Within B3LYP-D4/C-PCM, the third transition state in the aqueous cleavage of the Zr-O bond of Zr(OSiH3)2(OH)-OSiH3 (a cluster model of a silicate of Zr) by HF2⁻ (3 further explicit waters, etchant at 1 mol/L, a path on which the metal first binds the new group; at this point: H transfer) is found to have a zirconium–oxygen separation along the bond to the leaving group of 2.219 angstrom and an unsigned wavenumber of the imaginary mode of 487 cm-1.